Calculated properties

formula & symmetry & case & experimental value & method & remark & result \\
\hline
Co$_4$Pt$_5$Cu & P4/mmm, #123 & +3% biaxial strain in the (001) plane, other dimensions held & - & HSE06 & - & electronic density of states near the Fermi level (within about 0.2 eV) 0.379 states/eV per atom; degree of spin polarisation around E$_F$ -39.22 %; highest spin magnetic moment among all atomic sites 2.444 μB \\
La$_2$PBr$_2$ & P-3m1, #164 & - & - & vdW-DF-C09 & - & electronic density of states near the Fermi level (within about 0.2 eV) 0.342 states/eV per atom \\
UAsTe & P4/nmm, #129 & - & UAsTe (I4/mmm): ordered moment 1.29 μB (for U, neutron diffraction) & PBEsol+SOC & - & electronic density of states near the Fermi level (within about 0.2 eV) 1.885 states/eV per atom; highest spin magnetic moment among all atomic sites 1.720 μB; maximum absolute m$_{orb}$ over all atomic sites 2.670 μB \\
Hf6AlGaN2 & Amm2 & +0.8% uniaxial strain along [001] & - & r2SCAN & - & electronic density of states near the Fermi level (within about 0.2 eV) 0.451 states/eV per atom; E(ε) − E(0) 0.578 meV atom⁻¹; applied uniaxial stress (σ > 0 for tension) 1.468 GPa \\
Ag4NiIn3 & P2/m & - & - & OFR2 & - & electronic density of states near the Fermi level (within about 0.2 eV) 0.339 states/eV per atom \\
Fe$_3$Ni & P2/m, #10 & - & - & PBEsol & - & electronic density of states near the Fermi level (within about 0.2 eV) 1.022 states/eV per atom; Fermi-surface average of v$_F$ 2.681 10⁵ m/s; degree of spin polarisation around E$_F$ -36.29 %; highest spin magnetic moment among all atomic sites 2.470 μB \\
CuAg$_5$Sn$_2$ & Pm, #6 & -0.5% uniaxial strain along [001] & - & r2SCAN & - & electronic density of states near the Fermi level (within about 0.2 eV) 0.257 states/eV per atom \\
Ti2PdCuGa4 & Amm2 & - & - & WC & - & electronic density of states near the Fermi level (within about 0.2 eV) 0.596 states/eV per atom \\
ScIrCo$_2$ & P4/mmm, #123 & - & - & PBEsol+SOC & - & electronic density of states near the Fermi level (within about 0.2 eV) 1.442 states/eV per atom \\
Mn$_2$Fe$_5$Pd$_3$ & P2/m, #10 & - & - & TM & doubtful & electronic density of states near the Fermi level (within about 0.2 eV) 0.797 states/eV per atom; degree of spin polarisation around E$_F$ -5.06 %; highest spin magnetic moment among all atomic sites 2.895 μB \\
Pt$_6$NiBi & P4/mmm, #123 & - & - & r2SCAN & doubtful: the run may have ended in a false, metastable or unconverged electronic or spin state & electronic density of states near the Fermi level (within about 0.2 eV) 1.071 states/eV per atom; degree of spin polarisation around E$_F$ -47.04 %; highest spin magnetic moment among all atomic sites 1.173 μB \\
Nb$_3$CrAl$_2$Si$_2$ & P3m1, #156 & - & - & r2SCAN & - & electronic density of states near the Fermi level (within about 0.2 eV) 0.599 states/eV per atom; arithmetic mean of the Voigt and Reuss shear moduli 59.47 GPa; aggregate Young's modulus Y (VRH) 155.8 GPa; second-order elastic constant C$_{11}$ 172.9 GPa; second-order elastic constant C$_{12}$ 99.55 GPa; second-order elastic constant C$_{13}$ 125.3 GPa \\
fcc elemental iron & Fm-3m, #225 & -0.5% uniaxial strain along [110] & unstrained Fe (γ, Fm-3m): ordered moment 0.7 μB (for Fe, neutron diffraction) & r2SCAN+SOC & - & electronic density of states near the Fermi level (within about 0.2 eV) 0.801 states/eV per atom; highest spin magnetic moment among all atomic sites 2.849 μB; maximum absolute m$_{orb}$ over all atomic sites 0.040 μB \\
Ti3Co2Au3 & P-62m & at 2 GPa & - & rMS-RPBEl & - & electronic density of states near the Fermi level (within about 0.2 eV) 0.698 states/eV per atom \\
Y$_5$P$_4$Sb & R-3m, #166 & -4.5% biaxial strain in the (10-10) plane & - & r2SCAN & - & electronic density of states near the Fermi level (within about 0.2 eV) 0.148 states/eV per atom; E(ε) − E(0) 56.20 meV atom⁻¹; half-trace of the in-plane stress tensor (compression negative) -8.487 GPa \\
Mg$_5$Zn & Amm2, #38 & +3% biaxial strain in the (100) plane, other dimensions held & - & r2SCAN & - & electronic density of states near the Fermi level (within about 0.2 eV) 0.329 states/eV per atom; E(ε) − E(0) 11.87 meV atom⁻¹; half-trace of the in-plane stress tensor (compression negative) 2.782 GPa \\
Cu$_3$PTe$_4$ & P-43m, #215 & - & - & SCAN & - & electronic density of states near the Fermi level (within about 0.2 eV) 0.362 states/eV per atom \\
Co$_3$Sn$_2$ & P4/mmm, #123 & on the lattice of Co3Ga2 & - & optPBE-vdW & doubtful & electronic density of states near the Fermi level (within about 0.2 eV) 0.993 states/eV per atom; degree of spin polarisation around E$_F$ -47.81 % \\
rutile ruthenia & - & - & - & SCAN & - & electronic density of states near the Fermi level (within about 0.2 eV) 0.494 states/eV per atom \\
Sc$_2$TeN & P4/mmm, #123 & - & - & rSCAN & - & electronic density of states near the Fermi level (within about 0.2 eV) 0.354 states/eV per atom; Fermi-surface average of v$_F$ 6.165 10⁵ m/s \\
AgCuAu3Sn3 & P3m1 & +1.5% biaxial strain in the (10-10) plane & - & vdW-DF2 & - & electronic density of states near the Fermi level (within about 0.2 eV) 0.363 states/eV per atom \\
CdSnBi$_2$ & Fm-3m, #225 & at 1.5 GPa & - & r2SCAN & - & electronic density of states near the Fermi level (within about 0.2 eV) 0.534 states/eV per atom; Fermi-surface average of v$_F$ 9.226 10⁵ m/s \\
Ca4Ni4Cd & C2/m & on the lattice of Ca4Ni4Ga & - & r2SCAN & - & electronic density of states near the Fermi level (within about 0.2 eV) 0.476 states/eV per atom \\
CaPb3 & Pm-3m & - & - & HSE06 & doubtful & electronic density of states near the Fermi level (within about 0.2 eV) 0.339 states/eV per atom; Fermi-surface average of v$_F$ 5.908 10⁵ m/s \\
La$_3$In$_2$Ga & P-3m1, #164 & +0.8% biaxial strain in the (11-20) plane & - & HSE06 & - & electronic density of states near the Fermi level (within about 0.2 eV) 0.342 states/eV per atom; E(ε) − E(0) 1.271 meV atom⁻¹; half-trace of the in-plane stress tensor (compression negative) 0.871 GPa \\
TaV$_2$ & Fd-3m, #227 & on the lattice of TaMo2 & - & HSE06 & - & electronic density of states near the Fermi level (within about 0.2 eV) 1.511 states/eV per atom \\
Na$_6$CdSn$_2$ & C2/m, #12 & -2% biaxial strain in the (100) plane & - & PBEsol & - & electronic density of states near the Fermi level (within about 0.2 eV) 0.165 states/eV per atom; E(ε) − E(0) 3.316 meV atom⁻¹; half-trace of the in-plane stress tensor (compression negative) -0.773 GPa \\
TiTcNiAl & F-43m, #216 & - & - & PBEsol & - & electronic density of states near the Fermi level (within about 0.2 eV) 0.185 states/eV per atom; Fermi-surface average of v$_F$ 2.763 10⁵ m/s; arithmetic mean of the Voigt and Reuss shear moduli 99.38 GPa; aggregate Young's modulus Y (VRH) 255.2 GPa; second-order elastic constant C$_{11}$ 331.2 GPa; second-order elastic constant C$_{12}$ 129.6 GPa \\
TiTa$_3$C$_3$Si & R3m, #160 & - & - & SG4 & - & electronic density of states near the Fermi level (within about 0.2 eV) 0.456 states/eV per atom \\
Mn$_5$Ni & P-62m, #189 & - & - & r2SCAN+rVV10 & - & electronic density of states near the Fermi level (within about 0.2 eV) 1.243 states/eV per atom \\
V$_3$NbAl$_2$N$_2$ & P3m1, #156 & - & - & r2SCAN & - & electronic density of states near the Fermi level (within about 0.2 eV) 0.554 states/eV per atom \\
NpAsS & P4/nmm, #129 & +0.5% biaxial strain in the (001) plane & - & r2SCAN & - & electronic density of states near the Fermi level (within about 0.2 eV) 0.521 states/eV per atom; degree of spin polarisation around E$_F$ 70.89 %; highest spin magnetic moment among all atomic sites 3.563 μB; E(ε) − E(0) 0.765 meV atom⁻¹; half-trace of the in-plane stress tensor (compression negative) 1.062 GPa \\